formula	space group	system	theory	remark	result
slab of Al0.25Ga0.75N with Si3N4-covered polar faces	-	N atom (bonded to 1 Si at 1.90 Å and 3 Ga at 1.97 to 2.12 Å; 5.1 Å from the defect's centre; 0.6 Å into the Al0.25Ga0.75N from the interface at the N face (000-1) of Al0.25Ga0.75N) at an N vacancy (charge +1; 1.4 Å into the amorphous Si3N4 from the interface at the N face (000-1) of Al0.25Ga0.75N) in a stack	HSE06 ΔSCF	atoms' shifts narrowly missed their lab check; one small model of the interface; atoms move off their sites	core-level N 1s binding-energy shift (relative to the mean line inside the Al0.25Ga0.75N without the defect) 0.98 eV
bare NiAl (110) substrate	-	surface Ni atom (bonded to 6 Al and 4 Ni, and to Cl of the adsorbate; 0.2 Å below the adsorbate-free surface's top heavy atom; one of 2 alike) beside reacted GeCl4 (split into Cl3Ge (on Al and Ni) and Cl (on Al and Ni)), at a coverage of 1.08/nm²	r2SCAN on r2SCAN+rVV10 geometries	other products may be lower	Bader charge of Ni (ground state) -1.41 e; Bader charge of Ni (with the core hole, counting its charge) -0.63 e; range of the initial-state Ni 2p3/2 shifts over the like atoms (highest less lowest) 0.05 eV
ClF3 adsorbed on hydroxylated monoclinic HfO2(-111), with 2.3 terminal OH, 2.3 bridging OH and 2.3 H2O per nm²	-	intact molecule, surface coverage 0.76 nm^-2	r2SCAN+rVV10	partly dissociated, with a bond stretched by over 18%	shortest bond from adsorbate F to surface Hf 2.10 Å; shortest bond from adsorbate Cl to surface O 1.85 Å; shortest hydrogen bond (O-H···F, from the surface's H to the acceptor) 1.91 Å; largest change in Cl-F bond length on adsorption 0.454 Å
layer of (100)-oriented o-Hf0.5Zr0.5O2 with an amorphous SiO2 underlayer	-	O atom (bonded to 1 Si at 1.60 Å and 1 Zr at 2.06 Å with an angle of 103°; 2.6 Å from the defect's centre; 0.9 Å into the amorphous SiO2 from the interface) at interstitial H (charge -1; 1.1 Å into the orthorhombic Hf0.5Zr0.5O2 from the interface) in a stack	HSE06 ΔSCF	atoms' shifts narrowly missed their lab check; one small model of the interface; the alloy is an ordered stand-in	core-level O 1s binding-energy shift (relative to the same atom without the defect) -0.25 eV
initially bare Cu(111), after adsorbing 27.3 O per nm²	-	0.66 nm² cell	r2SCAN+rVV10	a rebuilt layer, which a real surface needn't reach; this method missed its lab check on level shifts	work function 5.50 eV; change in work function from the unmodified surface 0.55 eV
fluorinated α-phase Al2O3(0001) with 10.2 F per square nanometre	-	reaction Al* + F* + Sn(acac)2(g) → Al(acac)* + SnF(acac)(g) at a top Al atom (originally bonded to 3 F and 3 O), 1.37 nm² cell of a rebuilt version of the surface	rev-vdW-DF2//r2SCAN+rVV10	not checked against measurements; the starting site has a lower form; the surface has many rebuilt forms, and lower ones may exist	reaction energy of the ligand's uptake -1.72 eV
MoSi2	I4/mmm	C11b structure, in shear on (110) along [1-11], other stresses relaxed	GGA-PBEsol	-	true shear stress (at 21% shear strain) 28.6 GPa; true shear stress (at 24.5% shear strain) 29.6 GPa; true shear stress (at 28% shear strain) 29.1 GPa; true shear stress (at 31.5% shear strain) 26.9 GPa
H interstitial near the interface of pseudomorphic Al0.25Ga0.75N with GaN(0001)	-	2.5 Å into the Al0.25Ga0.75N from interface 1, the Ga face, (0001), of GaN against Al0.25Ga0.75N, bonded to 1 N at charge +1, bonded to 3 Ga at charge -1	r²SCAN	one site in one model; shallow levels aren't counted	stable charge with the Fermi level at the VBM of GaN 1 e; stable charge with the Fermi level at the CBM of GaN -1 e
hydroxylated m-ZrO2(-111) with 4.5 bridging OH/nm²	-	H2O adsorbed on a full inhibitor layer of bis(dimethylamino)dimethylsilane (bound by SiMe2(NMe2)2 + H* → SiC4H12N* + C2H7N; 2.3 per nm²), A = 1.33 nm² per cell	rev-vdW-DF2//r2SCAN+rVV10	r2SCAN+rVV10 missed its lab check on layers' densities and losses	molecular adsorption energy (negative if bound) -0.89 eV
Al(CH3)3I adsorbed on the Al/Sc-terminated Al3Sc(111) surface	-	-	RPBE//rev-vdW-DF2	the same calculation in rev-vdW-DF2 missed its lab check; an adsorbate has partly split	formation energy (against Al(s), CH4(g), HI(g) and H2(g)) 0.65 eV
SiF3N(CH3)2 adsorbed on Ni/Si-terminated NiSi(111)	-	-	rev-vdW-DF2	-	shortest bond from adsorbate N to surface Si 2.16 Å; longest C-N bond length within the adsorbate 1.51 Å; N-Si bond length within the adsorbate 1.78 Å; longest Si-F bond length within the adsorbate 1.59 Å
amorphous multicomponent oxide with In, Ga and Zn cations in a mole ratio of 2:1:1	-	O atom (bonded to 1 In, 2 Ga and 1 Zn at 1.91 to 2.31 Å), melt-quench model no. 1, without defects	HSE06 on r2SCAN geometries	such values missed their lab check; a learned potential made the glass	quadrupole coupling C_Q of ¹⁷O 2.76 MHz
the reaction CH4* → CH3* + H* on Hf/N-terminated HfN(100)	-	-	harmonic transition-state theory on optB88-vdW//rev-vdW-DF2	the same calculation in rev-vdW-DF2 missed its lab check on barriers; the program warned about an electronic state	log10 of the forward rate constant in s⁻¹ (200 °C) -0.6; log10 of the forward rate constant in s⁻¹ (300 °C) 1.6; log10 of the forward rate constant in s⁻¹ (400 °C) 3.1; log10 of the backward rate constant in s⁻¹ (300 °C, per site at unit coverages) -2.3
Ga2O3 with an amorphous structure	-	Ga atom (bonded to 5 O; 3.69 Å from the defect) at an O vacancy (charge +2; the missing O was bonded to 3 Ga; nearest metals Ga at 2.0 Å, Ga at 2.1 Å, Ga at 2.7 Å, Ga at 3.0 Å and Ga at 3.0 Å)	HSE06 on r2SCAN geometries	such values missed their lab check; a learned potential made the glass	quadrupole coupling C_Q of ⁷¹Ga 19.8 MHz
amorphous multicomponent oxide with In, Ga and Zn cations in a mole ratio of 1:4:1	-	Zn atom (neighbours O at 1.92, 1.96, 2.03 and 2.28 Å; nearest metal Ga at 2.90 Å), melt-quench model no. 1, without defects	r2SCAN ΔSCF	not checked against measurements; a learned potential made the glass	core-level Zn 2p binding-energy shift (relative to its element's mean in the defect-free film) 0.45 eV
Co(0001) with an adlayer of F atoms	-	in-plane cell area 0.85 nm²	rev-vdW-DF2	not checked against measurements	mean formation energy per adsorbate (1.2 per nm², against F2(g)) -3.17 eV; mean formation energy per adsorbate (4.7 per nm², against F2(g)) -3.20 eV; mean formation energy per adsorbate (7.1 per nm², against F2(g)) -3.18 eV; mean formation energy per adsorbate (9.4 per nm², against F2(g)) -3.13 eV; mean formation energy per adsorbate (11.8 per nm², against F2(g)) -3.05 eV; mean formation energy per adsorbate (14.1 per nm², against F2(g)) -2.96 eV
amorphous multicomponent oxide with In, Ga and Zn cations in a mole ratio of 4:2:3	-	O atom (of a hydroxyl; neighbours Zn at 2.09 Å (which has 5 O), In at 2.18 Å (6 O), In at 2.34 Å (6 O); H at 0.994 Å; 0.99 Å from the defect) at interstitial H (charge +1; as a hydroxyl; nearest metals Zn at 2.3 Å, In at 2.6 Å, In at 2.6 Å, Zn at 2.6 Å and In at 3.0 Å)	r²SCAN	such values missed their lab check; a learned potential made the glass; the structure isn't a minimum in HSE06; includes a lasting rearrangement of the glass	quadrupole coupling C_Q of ¹⁷O -4.65 MHz; field-gradient asymmetry η 0.29
an isolated pair of neutral B and La atoms	-	lowest electronic state found, relative to the separate atoms	scalar-relativistic CCSD(T)	not checked against measurements	interaction energy (1.1 Å apart) 35.51 eV; interaction energy (1.2 Å apart) 21.82 eV; interaction energy (1.3 Å apart) 13.14 eV; interaction energy (1.4 Å apart) 7.672 eV; interaction energy (1.5 Å apart) 4.102 eV; interaction energy (1.6 Å apart) 1.671 eV
gas-phase dissociative electron attachment e⁻ + Nb(NtBu)(NEt2)3 → Nb(NtBu)(NEt2)2 + NEt2⁻	-	-	B2GP-PLYP-D3(BJ)//ωB97X-D3(BJ)	not checked against measurements	thermochemical threshold energy at 0 K 3.09 eV
Al2Ti	Cmmm, #65	a < b setting	r2SCAN+SOC	not checked against measurements	product ρλ of resistivity and mean free path (constant mean free path, along a) 14.6 ×10⁻¹⁶ Ω m²; product ρλ of resistivity and mean free path (constant mean free path, along b) 19.7 ×10⁻¹⁶ Ω m²; product ρλ of resistivity and mean free path (constant mean free path, along c) 24.7 ×10⁻¹⁶ Ω m²; product ρλ of resistivity and mean free path (constant mean free path, averaged over directions) 18.8 ×10⁻¹⁶ Ω m²
Mg substituting for Al at the 180° domain wall on (21-30) in wurtzite AlN	-	wall: IDB*, kink spacing: 2½ cells, step: motion of these kinks, biaxial strain normal to polar axis: -2%, defect charge: -1, wall area per defect: 81 Å²	r2SCAN+rVV10	not checked against measurements; uncorrected for its images' field, which can attract the wall	size of its energy difference between the two domains 0.000 eV
gas-phase dissociative ionization e⁻ + Si(NEt2)2 → Si(NEt2) + NEt2⁺ (rearranged) + 2 e⁻	-	-	PBE0-D3(BJ)//ωB97X-D3(BJ)	not checked against measurements	thermochemical threshold energy at 0 K 8.47 eV
third transition state in the aqueous cleavage of the Si-Ge bond of Si(OSiH3)3-GeH3 (a cluster model of SiGe under its native oxide) by water	-	3 further explicit waters, in pure water, associative path; at this point: H transfer	ωB97M-V/SMD//B3LYP-D4	-	intrinsic atomic orbital charge on the central Si 1.95 e; intrinsic atomic orbital charge on the leaving Ge -0.18 e
loss of H⁺ and H2O from the neutral complex [Cd(OH)2(H2O)4] to form [Cd(OH)3(H2O)2]⁻ in water	-	-	r2SCAN-D4/SMD//B3LYP-D4 with 12 explicit outer waters	the same calculation in ωB97M-V/SMD missed its lab check; the method's mean absolute error on like measurements is 2.6 log units	pKa at 25 °C 11.8
O-vacancy defect near the interface of an amorphous SiO2 film on amorphous InGaZnO4	-	at a depth of 0.8 Å in amorphous InGaZnO4 from interface 1	HISS	one site in one model; one charge is only metastable; the glass itself may hold the carrier; a lower structure may be missing; the same calculation in HSE06 missed its lab check	transition level above valence band of amorphous InGaZnO4 (+2/+1) 4.48 eV; transition level above valence band of amorphous InGaZnO4 (+2/0) 3.87 eV
MgO	Fm-3m	N on O's site next to interstitial H, in its lowest form at each charge	HSE	the supercell may bias an open shell's anisotropy; not checked against measurements	change in formation energy at a hydrostatic volume change of -1.5% (charge +1, Fermi level at the valence band top) 102 meV; change in formation energy at a hydrostatic volume change of +1.5% (charge +1, Fermi level at the valence band top) -100 meV; change in formation energy at -2% biaxial strain in the (001) plane in the most favourable orientation (charge +1, Fermi level at the valence band top) 217 meV; change in formation energy at +2% biaxial strain in the (001) plane in the most favourable orientation (charge +1, Fermi level at the valence band top) -174 meV; change in formation energy at -1% strain under uniaxial stress along [110] in the most favourable orientation (charge +1, Fermi level at the valence band top) 40 meV; change in formation energy at +1% strain under uniaxial stress along [110] in the most favourable orientation (charge +1, Fermi level at the valence band top) -20 meV
an isolated pair of neutral F and Mg atoms	-	lowest electronic state found, relative to the separate atoms	scalar-relativistic r2SCAN	not checked against measurements	interaction energy (0.9 Å apart) 45.89 eV; interaction energy (1 Å apart) 26.15 eV; interaction energy (1.1 Å apart) 13.10 eV; interaction energy (1.2 Å apart) 5.159 eV; interaction energy (1.3 Å apart) 0.455 eV; interaction energy (1.4 Å apart) -2.254 eV
a-SiO2 (4.1 OH/nm²)	-	tricarbonyl(trimethylenemethane)ruthenium adsorbed on a full inhibitor layer of butylphosphonic acid (bound by BuPO3H2 + OH* → PC4H10O3* + H2O; 3.4 per nm²), supercell area 1.45 nm², p_gas = 10 Pa	transition-state theory on HSE06-D3(BJ)//r2SCAN+rVV10	not checked against measurements; one patch of a glass that a learned potential made; the slab has a lower form; with estimated vibrations	log10 of the equilibrium fractional coverage by the intact molecule, ignoring reactions (250 °C) -8.3
Pd5HgP	P4/mmm	r2SCAN structure	PBEsol + Boltzmann transport with a constant mean free path	the same calculation in r2SCAN missed its lab check; the mean Hall coefficient's sign depends on the scattering that is assumed	ordinary weak-field Hall coefficient at 295 K (negative if electron-like) (field along a) 1.26 ×10⁻¹⁰ m³/C; ordinary weak-field Hall coefficient at 295 K (negative if electron-like) (field along c) 0.870 ×10⁻¹⁰ m³/C; ordinary weak-field Hall coefficient at 295 K (negative if electron-like) (averaged over directions) 1.13 ×10⁻¹⁰ m³/C
W (110), bare	-	reaction [C2H5O]* + HfCp2Me2 → Me* + [C2H5O]Hf(C5H5)2Me (HfCp2Me2 = bis(cyclopentadienyl)dimethylhafnium) at a full inhibitor layer of ethanol (bound by EtOH → C2H5O* + ½ H2; 6.7 per nm²), A = 1.48 nm² per cell	r2SCAN+rVV10	not checked against measurements	reaction energy (from the separated reactants to the adsorbed products) -0.03 eV
low-density a-InGaZnO4 (ρ = 5.24 g/cm³)	-	O atom (bonded to 1 In, 1 Ga and 1 Zn; 3.23 Å from the defect) at interstitial H (charge -1; as a hydroxyl; nearest metals Zn at 2.5 Å, In at 2.7 Å, In at 2.9 Å, Zn at 3.0 Å and In at 3.4 Å)	LAK on r2SCAN geometries	such values missed their lab check; a learned potential made the glass; the structure isn't a minimum in HSE06; it may ionize in a larger cell; metals trap two of the electrons, and in HSE06 such forms are almost never as stable as charge +1	quadrupole coupling C_Q of ¹⁷O -2.11 MHz
the second intermediate in the aqueous cleavage of the Si-N bond of Si(NH2)(OH)2-N(SiH3)2 (a cluster model of silicon nitride) by acid hydrolysis with H3O⁺	-	3 further explicit waters, etchant at 1 mol/L, associative path; at this point: adduct	ωB97M-V/SMD//B3LYP-D4	-	Si-N Wiberg bond order (bond to the leaving group) 0.67; intrinsic atomic orbital charge on the central Si 1.82 e; intrinsic atomic orbital charge on the leaving N -1.35 e